First-principles data

According to r2SCAN, interstitial Ni in amorphous MgAl2O4 (defect charge +3, energetically preferred site of each cell, arithmetic mean over cells) (remark: a learned potential made the glass; charge or spin leaves the guest in some cells) has a Bader charge of Ni of 1.34 e and a net spin moment of 3 μB.

According to LAK on r2SCAN geometries, an O atom (of a hydroxyl; neighbours In at 2.24 Å (which has 6 O), In at 2.28 Å (5 O), In at 2.33 Å (6 O); H at 1.004 Å; 1.0 Å from the defect) at interstitial H (charge +1; as a hydroxyl; nearest metals In at 2.6 Å, In at 2.6 Å, In at 2.6 Å, In at 2.8 Å and In at 3.2 Å) in amorphous In-Ga oxide (In:Ga = 3:1) (remark: such values missed their lab check; a learned potential made the glass; includes a lasting rearrangement of the glass) has a quadrupole coupling C_Q of ¹⁷O of -4.05 MHz and a field-gradient asymmetry η of 0.45.

According to RPBE, Ir at a Σ = 13 (510)[001] symmetric tilt GB in body-centred cubic Mo (one solute per 0.76 nm² of boundary area) (remark: only its sign in r2SCAN was checked against measurements) has a Rice-Wang change in the work of separation per solute atom (negative if embrittling) (solute at its most stable site on either fracture surface) of -0.49 eV.

According to r2SCAN+rVV10, the short-circuited W(110)/Pca2_1-Hf0.5Zr0.5O2(001)/W(110) heterostructure (8 cation planes thick, ordered alloy, bcc W strained to fit the film, abrupt single-domain model, polarization counted from cubic fluorite, polarized from bottom to top, with one added H atom in the top electrode, one per 79 Å², neutral cell, planes counted from the interface that the polarization points away from) (remark: not checked against measurements) has a density of states at the Fermi level in cation plane 1 of 0.097 per eV per cation, a density of states at the Fermi level in cation plane 2 of 0.0051 per eV per cation, a density of states at the Fermi level in cation plane 3 of 0.00027 per eV per cation, a density of states at the Fermi level in cation plane 4 of 2.1e-05 per eV per cation, a density of states at the Fermi level in cation plane 5 of 4.7e-05 per eV per cation and a density of states at the Fermi level in cation plane 6 of 0.00055 per eV per cation.

At the binary-encounter-Bethe (BEB) theory on G0W0 levels//ωB97X-D3(BJ) level, gaseous Fe(chd)(CO)3 (name: tricarbonyl(1,3-cyclohexadiene)iron) (remark: not checked against measurements) shows a total electron-impact ionization cross section at 8 eV of 0.00297 Å², a total electron-impact ionization cross section at 10 eV of 0.604 Å², a total electron-impact ionization cross section at 12 eV of 1.50 Å², a total electron-impact ionization cross section at 15 eV of 3.62 Å², a total electron-impact ionization cross section at 20 eV of 8.93 Å² and a total electron-impact ionization cross section at 30 eV of 17.6 Å².

At the r2SCAN+rVV10 level, the reaction Si-O + NH3 → Si-NH2 + H-O of one molecule with one Si-O bond in ZrSiO4 in non-crystalline form (scission of a representative 1.64 Å bond, with 4 O around the attacked silicon and 2 Si subtending 120° at the leaving oxygen) (remark: a learned potential made the glass; other bonds change too) shows a zero-point correction to the energy of the molecule beside the bond before it reacts (relative to the free gas and the empty glass) of 0.15 eV and a zero-point correction to the reaction energy (from the free gas and the empty glass) of 0.17 eV.

According to LDA, a perovskite (SrZrO3)_8 cell with In occupying 1 and Ta occupying 1 of the Zr positions (lowest in energy of the arrangements tried, relaxed to σ_ij = 0, P-1 space group) (remark: not checked against measurements) has a computed band gap of 3.09 eV.

At the r2SCAN level, P_B at the B core of the 90° Shockley partial dislocation in cubic BAs (F-43m) (Burgers vector 1/6⟨112⟩, line along ⟨110⟩, glide plane (111), core structure: glide set, with the double-period reconstruction, one defect per 13.5 Å of line) shows a distance from P to its nearest atom (at the core, charge +2) of 1.98 Å, a Löwdin charge of P (at the core, charge +2) of 0.32 e, a distance of its best site from the core's centre (charge +2) of 0.7 Å and an excess Voronoi volume of its best site in the clean core (charge +2) of -6.4 %.

At the r2SCAN+rVV10 on rescaled PBEsol geometries level, the crystal surface cut parallel to the (3 -1 1) plane of cubic Ni (Fm-3m) (stepped surface with (100) terraces, unreconstructed) (remark: not checked against measurements) shows a surface energy of 2.88 J/m².

At the ωB97M-V//ωB97X-D3(BJ) level, the gas-phase dissociative ionization e⁻ + W(C2Me2)(CO)5 → W(C2Me2)(CO)4 + CO⁺ + 2 e⁻ (C2Me2: 2-butyne) (remark: not checked against measurements) shows a thermochemical threshold energy at 0 K of 14.88 eV.

According to r2SCAN+rVV10, a gain peak (mostly the C-H stretch of CH3 bonded to N) in the infrared difference spectrum (after less before, reacting groups only, field normal to the surface, 20 cm-1 line width) of the step SiMe3(NMe2) → SiMe3* + NMe2* on uncovered (100) face of copper (computational cell 1.0 nm² in area) (remark: not checked against measurements; the product may have lower forms) has an infrared intensity gained (per cell, as that of one line of the same height) of 56 km/mol.

At the r2SCAN level, ordered Si-for-In substitution (1 per 8 In sites) in InP (F-43m) (neutral In7SiP8 supercell, space group F-43m, uniaxial tension along [111], all other stress components relaxed) shows a transverse strain (perpendicular to the load and to [1-10], at 15% tensile strain) of -2.8 %, a transverse strain (perpendicular to the load and to [1-10], at 15.6% tensile strain) of -2.8 %, a transverse strain (perpendicular to the load and to [1-10], at 16.2% tensile strain) of -2.8 %, a transverse strain (perpendicular to the load and to [1-10], at 17.5% tensile strain) of -2.9 %, a transverse strain (perpendicular to the load and to [1-10], at 20% tensile strain) of -2.8 % and a transverse strain (perpendicular to the load and to [1-10], at 22.5% tensile strain) of -2.8 %.

At the HSE06 on r2SCAN geometries level, a Ga atom (bonded to 4 O; 2.53 Å from the defect) at an O vacancy holding two H (charge +2; as one H on metal and a hydroxyl; the missing O was bonded to 2 Ga and 2 Zn; nearest metals Ga at 1.9 Å, Zn at 1.9 Å, Ga at 2.4 Å, Zn at 2.5 Å and Zn at 3.3 Å) in amorphous Ga-Zn oxide (Ga:Zn = 2:1) (remark: such values missed their lab check; a learned potential made the glass) shows a quadrupole coupling C_Q of ⁷¹Ga of -13.1 MHz.

According to DD-PBE0 on HSE06 geometries, the carbon-fluorine pair (C_O–F_O) in ordered Hf0.5Zr0.5O2 (Pc) (polar orthorhombic phase, Hf and Zr in alternate (001) planes, charge 0, spin 1/2, on the O site with 1 Hf and 2 Zr at a mean 2.11 Å and the O site with 2 Hf and 2 Zr at a mean 2.19 Å, about C1 symmetry, nucleus: Hf with 6 O at 2.07 to 2.31 Å and 1 C at 2.26 Å, 2.26 Å from the atom with the most spin) (remark: this charge is never the stable one) has a net spin on the atom (in its Voronoi cell) of 0.047 electrons.

At the DD-PBE0 + transition-state theory with r2SCAN prefactors level, an O vacancy holding one H in amorphous In-Hf oxide (In:Hf = 5:1) (mean over sites) (remark: a learned potential made the glass; not checked against measurements; in r2SCAN it would probably ionise first at some sites) shows a log10 of the lowest-barrier hop's rate per second (charge +1, from H on metal to a hydroxyl, at 100 °C) of -2.6, a log10 of the lowest-barrier hop's rate per second (charge +1, from H on metal to a hydroxyl, at 250 °C) of 1.8 and a log10 of the lowest-barrier hop's rate per second (charge +1, from H on metal to a hydroxyl, at 400 °C) of 4.3.

At the binary-encounter-Bethe (BEB) theory on G0W0 levels//ωB97X-D3(BJ) level, gaseous IrS (name: iridium monosulfide) (remark: not checked against measurements) shows an electron-impact ionization rate coefficient (Maxwellian electrons, kT = 2 eV) of 6.9e-16 m³/s, an electron-impact ionization rate coefficient (Maxwellian electrons, kT = 3 eV) of 4.5e-15 m³/s, an electron-impact ionization rate coefficient (Maxwellian electrons, kT = 5 eV) of 2.3e-14 m³/s and an electron-impact ionization rate coefficient (Maxwellian electrons, kT = 10 eV) of 9.8e-14 m³/s.